amorphous InGaZnO4 surface with 6.9 OH groups per nm², band of the symmetric Si-H stretch of SiH2 bonded to two O (one mode per cell) at the reacting site after the step O-SiH2(NEt2)* + H2O → O-SiH2(OH)* + HNEt2 (earlier: SiH2(NEt2)2 binds at O-H and loses NEt2 as HNEt2), 1.2 nm² cell
functional: r2SCAN+rVV10
remark: one small patch, and a learned potential made the glass; the product may have lower forms
average length of the stretching bonds: 1.493 angstrom
Cartesian force constant of the bonded pair projected onto the bond axis: 15.0 eV/Å²

reconstructed clean monoclinic HfO2(001) in which each replaced O then gave way to 2 Cl, at 5.7 per nm², recoil ejection of HfCl4 from the surface, kick along the outward normal to the group HfCl4 as a whole with ligands that it shared with its neighbours, which has 1 Hf-O and 2 Cl-Hf bonds to the surface and whose Hf lies 1.98 Å below the highest atom, 1.06 nm² cell at 0 K
functional: r2SCAN molecular dynamics
remark: not checked against measurements; may be off, as the trajectory didn't conserve energy well
estimated outward kinetic energy of the ejected HfCl4 after a recoil of 3.703 eV: 0.01 eV

ruthenium monosilicide in #221, zinc interstitial (Zn_i)
functional: r2SCAN
remark: not checked against measurements; it pushes an atom of Si off its site
solution energy of Zn relative to bulk Zn: 6.58 eV

Pbcn-phase Hf0.5Zr0.5O2, clamped to the polar phase's (011) plane at +2% biaxial strain, in its own lowest orientation, one quasi-random Hf16Zr16O64 cell
functional: HSE06 on r2SCAN+rVV10 geometries
remark: not checked against measurements
relative energy with respect to the ferroelectric Pca2_1 film: 42.3 meV per formula unit

vanadium nitride in #187, nickel-for-vanadium substitution (Ni_V)
functional: PBEsol on r2SCAN geometries
remark: not checked against measurements
heat of solution of nickel (references: bulk Ni and bulk V): 3.94 eV

reactant-side complex along the gas-phase abstraction path from HfCl4 + GeH3 to HfCl3 + GeH3Cl, doublet
functional: ωB97M-V//ωB97X-D3(BJ)
remark: not checked against measurements; strong spin-orbit coupling is left out
ΔH(298 K) relative to separated reactants: -15.6 kJ mol⁻¹

Co_4 supported on β-Si3N4 (10-10) with 4.5 NH2 per nm² and 4.5 NH per nm², lowest form found, unreacted with the surface
functional: rev-vdW-DF2
remark: the same calculation in r2SCAN+rVV10 missed its lab check; may include a change of the surface itself; an atom lies within the surface; the flat form isn't level
detachment energy of one atom to an isolated adatom: 2.56 eV

Ag-doped Σ19 (116)[1-10] symmetric tilt grain boundary of bcc Mo, 1.63 solute atoms per nm²
functional: RPBE
remark: the same calculation in r2SCAN missed its lab check
lowest segregation energy E_seg,min with respect to the most stable solute site in bulk Mo (negative if bound): -1.29 eV

amorphous In-Zn-O with In:Zn = 2:1, O atom (bonded to 2 In and 1 Zn; 3.71 Å from the defect) at an O vacancy (charge 0; the missing O was bonded to 1 In and 3 Zn; nearest metals Zn at 1.9 Å, In at 2.2 Å, Zn at 2.3 Å, Zn at 2.3 Å and In at 3.3 Å)
functional: r2SCAN
remark: not checked against measurements; a learned potential made the glass; includes a lasting rearrangement of the glass; with the core hole its sign may differ
initial-state contribution to the O 1s binding energy shift from the average over O atoms in the defect-free film: -0.77 eV
O 1s binding energy shift without final-state effects, relative to the same atom in the absence of the defect: -0.12 eV

parallel-oriented AlS-on-PtS2 heterobilayer (GaSe-type AlS), AbC-AbbA, sites lettered from the bottom, anions in capitals, strained to a common lattice
functional: optB86b-vdW
remark: not checked against measurements
spacing of the atomic planes bounding the van der Waals gap: 2.999 angstrom
potential step (top vacuum minus bottom vacuum): 260.9 mV
interlayer shear mode of rigid layers: 21.2 cm⁻¹
interlayer breathing frequency ωLB in the rigid-layer model: 33.4 cm⁻¹

amorphous In-Ga-O with In:Ga = 1:1, O atom (bonded to 2 In and 1 Ga; 3.39 Å from the defect) at an O vacancy holding one H (charge +1; as H on metal; the missing O was bonded to 3 In and 1 Ga; nearest metals In at 2.0 Å, In at 2.1 Å, Ga at 2.4 Å, In at 2.6 Å and In at 3.8 Å)
functional: LAK on r2SCAN geometries
remark: such values missed their lab check; a learned potential made the glass
C_Q (e²qQ/h) of ¹⁷O: 2.85 MHz

reaction Co(tmeda)(CH3)Cl* + H* → Co(tmeda)Cl* + CH4* on Al/Co-terminated CoAl(110), tmeda: tetramethylethylenediamine
functional: rev-vdW-DF2
remark: this method puts whole depositions too far uphill
ΔrE for separately adsorbed species: -0.31 eV